DFT results

Q: What does rev-vdW-DF2 give for NaRhSe2 [R-3m, No. 166]?
A: The volume is 20.4 Å³ per atom.